{"compound": "RaEu₂NiO₅", "space_group": "Immm, no. 71", "method": "r2SCAN+U", "energy separation to the next valence band of the same spin [eV]": 0.12}
{"compound": "Ni5SiTe2", "space_group": "I4/mmm", "method": "r2SCAN+rVV10", "calculated band gap including spin-orbit coupling [eV]": 0.00}